First-principles data

According to evGW0 from r2SCAN, orthorhombic AlLiS4Si (P222) has an evGW0 direct band gap of 5.53 eV.

At the Boltzmann equation in PBEsol level, O3-NaO2Rh (R-3m) (temperature: 300) shows an isotropic average of κph at T = 300 K from the Peierls-Boltzmann equation at the PBEsol level of 34.89 W/m·K.

At the PBEsol with the coupling to phonons level, TlInPb2 (R-3m) shows a Sommerfeld coefficient of 8.47 mJ/(mol K²).

At the HSE06 level, cubic AsNa2Tl (Fm-3m) shows a calculated minimum vertical gap between the valence and conduction bands of 0.44 eV.